Calculated properties

When the recoil ejection of TiCl from the surface of initially clean TiN(100) surface with Cl added to a coverage of 11.2 × 10¹⁴ cm⁻² (TiCl kicked collectively along the outward normal, 1 Ti–N + 4 Ti–Cl bonds to the surface, Ti depth 2.28 Å below the top atom, cell area 0.71 nm², 0 K) is calculated with r2SCAN meta-GGA, the mean Bader charge ⟨q_N⟩ of its bonding partners before the recoil is -1.79 e.